First-principles data

* La2Rh4GeSi3 (space group P-4m2): DFT-r2SCAN wavelength (dip in reflectance) 420 nm, reflectance (dip in reflectance) 40 %
* TiIrGa2 (space group Cmcm): DFT-r2SCAN wavelength (dip in reflectance) 510 nm, reflectance (dip in reflectance) 46 %
* Y6PtAs2Se3 (space group C2/m): DFT-r2SCAN wavelength (dip in reflectance) 580 nm, reflectance (dip in reflectance) 21 %
* Rh2AlSi (space group Cmcm): DFT-r2SCAN wavelength (dip in reflectance) 600 nm, reflectance (dip in reflectance) 37 %
* TiRhCuGa (space group F-43m): DFT-r2SCAN wavelength (dip in reflectance) 470 nm, reflectance (dip in reflectance) 44 %
* BaSn3Ge (space group Cm): DFT-r2SCAN wavelength (dip in reflectance) 450 nm, reflectance (dip in reflectance) 59 %
* YCu8Al4 (space group I4/mmm): DFT-r2SCAN wavelength (dip in reflectance) 450 nm, reflectance (dip in reflectance) 49 %
* YNi3As2 (space group P-3m1): DFT-r2SCAN wavelength (dip in reflectance) 690 nm, reflectance (dip in reflectance) 40 %
* Eu2PdSi3 (space group P6/mmm): DFT-r2SCAN wavelength (dip in reflectance) 440 nm, reflectance (dip in reflectance) 38 %
* Zr2Ni2Al (space group P4/mbm): DFT-r2SCAN wavelength (dip in reflectance) 480 nm, reflectance (dip in reflectance) 52 %
* Sc8SiTe4Se3 (space group R-3m): DFT-r2SCAN wavelength (dip in reflectance) 460 nm, reflectance (dip in reflectance) 26 %
* Ni2ZnGa4 (space group R-3m): DFT-r2SCAN wavelength (dip in reflectance) 530 nm, reflectance (dip in reflectance) 55 %
* Mg3Sc2TaN6 (space group C2/m): DFT-r2SCAN wavelength (dip in reflectance) 720 nm, reflectance (dip in reflectance) 8 %
* NbCoAl5 (space group P4/mmm): DFT-r2SCAN wavelength (dip in reflectance) 400 nm, reflectance (dip in reflectance) 39 %
* Sr2HfZrAs4 (space group P2/m): DFT-r2SCAN wavelength (dip in reflectance) 440 nm, reflectance (dip in reflectance) 26 %
* RbZn3F9 (space group P6/mmm): DFT-r2SCAN wavelength (dip in reflectance) 620 nm, reflectance (dip in reflectance) 25 %